When Al on Hf's site next to interstitial Li in monoclinic HfO2 (space group P21/c) (charge +1, spin 1/2, about C1 symmetry, nucleus: O with 3 Hf at 2.09 to 2.17 Å and 1 O at 2.17 Å, 2.17 Å from the atom with the most spin) is calculated with DD-PBE0 on HSE06 geometries, the isotropic hyperfine parameter a for ¹⁷O is -68.6 MHz, the electron–nuclear dipolar coupling constant T for ¹⁷O (A∥ = A_iso + 2T) is -73.0 MHz, the quadrupolar coupling constant χ of oxygen-17 is -6.27 MHz and the ∫(ρ↑ − ρ↓) dV over the atom's Voronoi cell is 0.441 electrons.